At the r2SCAN molecular dynamics level, the recoil ejection of H2O from the surface of α-cristobalite SiO₂(101) (4.9 single Si–OH per nm²) modified with HCl at 1.2 nm⁻² (1.63 nm² cell, 0 K, one simulation of a 7.274 eV kick along the outward normal to the whole H₂O unit, which is anchored by 1 O-Si bond and whose O sits 1.40 Å below the top atom) (remark: may be off, as the trajectory didn't conserve energy well) shows a H₂O displacement along the outward normal at t = 98.76 fs of 3.52 angstrom and a H₂O displacement along the outward normal at t = 121.21 fs of 4.01 angstrom.
According to PBEsol ΔSCF on r2SCAN+rVV10 geometries, a C atom (bonded to 3 H and C; one of 3 alike) of intact adsorbed dicobalt hexacarbonyl tert-butylacetylene on adsorbate-free cubic-phase TaN(100) with structural distortion (surface concentration Γ = 0.65 nm⁻²) (remark: its lab check passed, but had no case like this; the thin slab distorts; the surface is metastable, as it has a lower form; a lower magnetic state wasn't used; partly dissociated, with a bond stretched by over 18%; the slab is probably too thin, so it may be 0.4 eV off; the hole is probably overscreened in this small cell; a charge-transfer final state, so the main line may lie higher) has a C 1s core-level binding energy relative to EF (calibrated against one experimental peak) of 284.59 eV.
According to r2SCAN-D4/SMD//B3LYP-D4, the aqueous-phase reaction of F⁻/NH₄⁺ with the low-k OSG model cluster Si(OSiH₃)(OH)₂–CH₃ that breaks the Si–C bond (with 3 extra water molecules treated explicitly, 1 mol L⁻¹ preassembled etchant, via an associative pathway) (remark: this method missed its lab check; the change with temperature is unreliable) has a common logarithm of the transition-state theory (TST) rate per bond per second with 1 molar pre-associated etchant at 80 °C of -11.1.
At the optB88-vdW//rev-vdW-DF2 level, SiH3N(CH3)2 adsorbed on Si-terminated IrSi(011) (axes b < a < c) precovered with 19.1 Ir per nm² (1.57 nm² cell) (remark: the same calculation in rev-vdW-DF2 missed its lab check on clean surfaces; it may split as it lands) shows an adsorption energy, with more negative values meaning stronger binding of -1.67 eV.
According to DFT (PBEsol), cobalt monoaluminide in Pm-3m, #221 (under uniaxial strain perpendicular to (100), in-plane lattice parameters fixed) (remark: past the first instability in r2SCAN) has a true tensile stress σ at ε = 48% of 39.3 GPa, a true tensile stress σ at ε = 51% of 39.8 GPa, a true tensile stress σ at ε = 54% of 40.0 GPa, a true tensile stress σ at ε = 57% of 40.1 GPa, a true tensile stress σ at ε = 60% of 39.9 GPa and a true tensile stress σ at ε = 63% of 39.6 GPa.
According to LC-ωPBE-D3(BJ)/SMD//B3LYP-D4, the aqueous-phase hydrolysis of the In-P linkage by H₃O⁺ in the In(OH)₂(H₂O)-PH₂ cluster representing InP (no extra explicit waters, [etchant] = 1 mol/L, by hydrolysis) (remark: this method missed its lab check; in ωB97M-V/SMD it lies below a neighboring minimum, so is no barrier from that side; includes the metal's uptake of water; the metal may hold too few waters; with so few waters the separated reactants lie too high, so the etchant seems too reactive) has a relative free energy of TS2 at 25 °C (In-P cleavage, separated reactants taken as zero) of -31.8 kJ mol⁻¹.
According to LC-ωPBE-D3(BJ)/SMD//B3LYP-D4 with no outer waters and a literature proton hydration energy, the aqueous equilibrium [Hg(C2H8N2)(H2O)3]²⁺ ⇌ [Hg(C2H8N2)(OH)(H2O)]⁺ + H2O + H⁺ (ligand, in any protonation state: ethylenediamine) (remark: the same calculation in ωB97M-V/SMD missed its lab check; the method's mean absolute error on like measurements is 4.1 log units) has an acid dissociation exponent at 25 °C of 1.3.
According to HSE06 + one-dimensional multiphonon theory, Au on Hf's site in HfZrO4 in Pc (net spin 0 μB at charge +1 and 1 μB at charge 0) (remark: the host also self-traps holes; near or past the s-wave limit, so it only shows fast capture; such values missed their lab check badly, and real capture can be far faster) has a hole capture cross-section σp at 300 K via direct multiphonon emission, defect charge q = 0 before capture of 4.5e-14 cm², a hole capture cross-section σp at 150 K via direct multiphonon emission, defect charge q = 0 before capture of 7.2e-14 cm², a hole capture cross-section σp at 450 K via direct multiphonon emission, defect charge q = 0 before capture of 3.2e-14 cm², a direct multiphonon rate coefficient for hole capture at T = 300 K into the defect with initial charge q = 0 of 3.3e-07 cm³/s and an activation energy of the hole capture cross section near 300 K for charge state 0 of -0.02 eV.
According to r2SCAN+rVV10, Be/Zr co-doped rocksalt AlN with 25% Be and 25% Zr on the cation sites (stress-free, Al₂₄Be₁₂Zr₁₂N₄₈ SQS supercell, one configuration) has an average Bader charge of Al of 2.52 e, an average Bader charge of Zr of 2.37 e, an average Bader charge of Be of 1.73 e and an average Bader charge of N of -2.29 e.
According to DD-RSH-CAM, the point defect Cu_{Ge} in zinc-blende Ge₀.₅Si₀.₅ has a nearest-neighbour Cu–Si distance, charge state +1 of 2.31 angstrom, a copper displacement from the lattice site in the +1 charge state of 0.12 angstrom, a nearest-neighbour Cu–Si distance, charge state 0 of 2.28 angstrom and a copper displacement from the lattice site in the 0 charge state of 0.07 angstrom.
According to HSE06 on r2SCAN+rVV10 geometries, wurtzite-structure GaN containing 12.5 at.% lithium and 25 at.% zirconium relative to total cations (no applied stress, one quasirandom Ga₃₀Zr₁₂Li₆N₄₈ supercell, single-domain homogeneous reversal by way of the h-BN-type structure) has a calculated bandgap (at the transition state) of 2.55 eV.
According to PBEsol on HSE06 geometries, an Al_{Si}-V_{O} pair in zircon-type ZrSiO₄ (charge +2, spin 1/2, about C1 symmetry, nucleus: Zr with 8 O at 2.13 to 2.32 Å, 4.73 Å from the atom with the most spin) (remark: the isotropic part is numerically unsure by about 3 MHz; the isotropic part lacks core polarization) has an isotropic component of the ⁹¹Zr hyperfine tensor of -0.46 MHz.
At the r2SCAN meta-GGA level, an O atom (bonded to 4 In at 2.13 to 2.32 Å) (the higher in coupling of 2 such) in amorphous oxide of In and Ga in the atomic ratio 2:1 (quenched structure 3, no defects) (remark: such values missed their lab check; a learned potential made the glass) shows a ¹⁷O NMR quadrupolar coupling parameter C_Q of 3.17 MHz and a quadrupolar asymmetry parameter ηQ of 0.49.
At the optB88-vdW on rev-vdW-DF2 geometries level, an ordered monolayer of the carboxylic acid C9H18O2 (R-COOH → RCOO* + H*, R = octyl, H* on a surface anion) on bare monoclinic ZrO₂(001) substrate (remark: not checked against measurements; the surface may rebuild to a lower form; a small difference, which magnifies errors; at one density or more, includes a rearrangement of the surface) shows a reaction energy ΔEr per molecule inserted into the monolayer (from 2.48 to 3.73 molecules/nm², negative if downhill) of -3.1 eV.
At the transition-state theory on ωB97M-V//r2SCAN+rVV10 level, the ligand transfer F* + SiHCl(CH3)2 → Cl* + SiHF(CH3)2, which hands Cl to a top Y atom (originally bonded to 3 O and 3 F) on fluorinated bixbyite Y2O3(111), with 3.1 F per nm² (1.94 nm² cell) (remark: r2SCAN+rVV10 missed its lab check on barriers) shows a log10 of the rate per empty site in s⁻¹ for gas-phase reactant at 1 Torr crossing the barrier at 150 °C of -4.8, a log10 of the rate per empty site in s⁻¹ for gas-phase reactant at 1 Torr crossing the barrier at 250 °C of -3.8 and a log10 of the rate per empty site in s⁻¹ for gas-phase reactant at 1 Torr crossing the barrier at 350 °C of -3.0.
At the r2SCAN meta-GGA level, the fcc Ir Σ5(001) twist GB with Mg solute (substitutional solute on the Ir site, 2.71 atoms nm⁻²) shows a min. Mg-Ir interatomic distance, d_min of 2.78 angstrom, a q_Bader(Mg solute) of 1.65 e and an expansion normal to the boundary relative to the clean boundary of 0.02 angstrom.